Computed values

At the r2SCAN ΔSCF on r2SCAN+rVV10 geometries level, an O atom (bonded to Ru) of intact adsorbed RuO4 on bare Ru(0001) (coverage 0.99 per nm²) (remark: its lab check passed, but had no case like this; partly dissociated, with a bond stretched by over 18%; at best metastable, as a reacted form is lower) shows a core-level O 1s binding energy (from the Fermi level, calibrated to one measured line) of 529.23 eV.